Q: What does rev-vdW-DF2 give for an ordered monolayer of the phosphonic acid C12H27O3P (R-PO(OH)2 → RPO3H* + ½ H2, R = dodecyl) on bare Ni(111) (3.85 molecules per nm², 1 per cell)?
A: The number of tail bonds in the gauche conformation is 0 per cell, the average number of bonds between adsorbate and surface, Nb is 2 per molecule and the mean d(O_mol–Ni_surf) is 1.96 Å.

Q: What does r2SCAN+rVV10 give for Ca/Hf co-substituted wurtzite AlN with cation-site fractions of 16.7% Ca and 16.7% Hf ((0001) film at +1% biaxial strain, one quasi-random Al32Ca8Hf8N48 cell, lowest unconstrained path found for polarization reversal in 48 formula units) (remark: not checked against measurements)?
A: The energy barrier to polarisation reversal, ΔEb is 45.0 meV per formula unit.